NiPdO3 in P21/c was studied in DFT (r2SCAN), where its magnetic moment per atom equals 0.0 μB/atom.
Within DFT (r2SCAN), NiSn2 in Cmce is found to have an E_f of -0.1 eV atom⁻¹.
Within DFT (r2SCAN), CsSm2AgSe4 in Cmcm (elements: metals) is found to have a lowest energy change on exchanging the positions of two dissimilar atoms of 2.03 eV.
Mg2CoIr5B2 in P4/mbm was studied in DFT (r2SCAN), where its magnetic moment per atom equals 0.0 μB/atom.
a (109)-oriented Zr6Pd2Zn surface in I4/mmm was studied in DFT (r2SCAN), where its surface energy σ equals 1.6 J/m^2.
Hg32Be7RhSe40 in P-4 was studied in r²SCAN+rVV10, where its density equals 7.72 g/cc, its decomposition energy ΔEd (compound minus competing phases) equals 55 meV/atom, its cohesive energy Ec equals 2.39 eV atom⁻¹ and its DOS(EF) equals 0.01 per eV per atom.
ZnMoN2 in R3m was studied in DFT (r2SCAN), where its density equals 8.00 g/cc, its decomposition energy ΔEd (compound minus competing phases) equals 23 meV/atom and its cohesive energy Ec equals 4.57 eV atom⁻¹.
IrAlSi in Amm2 was studied in DFT (r2SCAN), where its magnetic moment per atom equals 0.0 μB/atom.
tin niobate (SnNb2O6) in R3 was studied in DFT (r2SCAN), where its E_f equals -2.5 eV atom⁻¹.
a (0001)-oriented K3Hf6N8 surface in P-31m was studied in DFT (r2SCAN), where its surface energy σ equals 0.4 J/m^2.
a (110)-oriented MoNi6Si surface in Fm-3m was studied in DFT (r2SCAN), where its surface energy σ equals 2.2 J/m^2.
Li on Be's site in Be3(SH)2Se2 in Fdd2 was studied in r²SCAN+rVV10, against HSE06's band edges, where its depth of the impurity acceptor level above the top of the valence band equals 0.97 eV and its trap depth of the deepest defect level, relative to the nearest band edge equals 0.97 eV.
Experiment gives ZrCo (Pm-3m) a density of 7.7 g/cm³. Within r²SCAN+rVV10, B33 zirconium cobalt is found to have a density of 7.69 g/cc, a decomposition energy ΔEd (compound minus competing phases) of 106 meV/atom, a cohesive energy Ec of 5.69 eV atom⁻¹ and a DOS(EF) of 0.69 per eV per atom.
Within PBEsol, with faces that a learned potential relaxed and DFT didn't, kieserite-type MgSeO4·H2O is found to have an energy of formation of a 5 nm nanocrystal based on surface slabs optimised with an ML potential instead of DFT of -1.337 eV atom⁻¹.
Within HSEsol, AgMgInS3 in Cc is found to have a magnetic moment per atom of 0.0 μB/atom.
Within DFT (r2SCAN), Ti6Pt7Ge5Sb2 in P1 is found to have a bulk elastic modulus of 146 GPa.
KScO2 in Pna21 was studied in DFT (r2SCAN), where its calculated Eg equals 4.2 eV.
Within DFT (r2SCAN), the (110) surface of LiNiAl2 in Fm-3m (no spin) is found to have a surface energy σ of 1.3 J/m^2.
Sr2Si3O8 in P21/c was studied in PBE0, where its magnetic moment per atom equals 0.0 μB/atom.
BaPdPt2 in C2/m was studied in DFT (r2SCAN), where its E_f equals -0.6 eV atom⁻¹.
Within r²SCANh, V2Fe2RuTe in I4/mmm (remark: the magnetic order is undecided) is found to have a magnetic moment per atom of 0.3 μB/atom.
Within r²SCAN+rVV10, Ba3O2 in R-3m is found to have a magnetic moment per atom of 0.0 μB/atom.
a (0001)-oriented ReTc3O surface in P-3m1 was studied in DFT (r2SCAN), where its surface energy σ equals 0.0 J/m^2.
Within DFT (r2SCAN), TaIrSn in P-4m2 is found to have an average volume per atom of 20 Å³/atom.
Mg16Zr7SbO32 in P2/m was studied in DFT (r2SCAN), where its E_f equals -3.1 eV atom⁻¹.
Within DFT (r2SCAN), Pb7Bi3Te8 in P-3m1 is found to have a density of 8.23 g/cc, a decomposition energy ΔEd (compound minus competing phases) of 48 meV/atom, a cohesive energy Ec of 2.85 eV atom⁻¹ and a DOS(EF) of 0.35 per eV per atom.
Cs2Ba2TiNb2O10 in Cmce was studied in DFT (r2SCAN), where its E_f equals -2.9 eV atom⁻¹.
Within r²SCAN+rVV10, LiCa3AlAs2S2 in R3m is found to have an E_f of -1.6 eV atom⁻¹.
Within DFT-PBEsol, ZrTa2C3 in C2/m is found to have an E_f of -0.8 eV atom⁻¹.
Within hybrid DFT (HSE06), LiVO2(OH)2 in P21 is found to have a calculated direct gap Eg^dir of 5.42 eV.
Within HSE06+D3, stannite Cu2CdGeTe4 is found to have an average volume per atom of 27 Å³/atom.
Within r²SCAN+D4, BiScHfGeSe6 in Pmn21 is found to have a bulk elastic modulus of 28 GPa.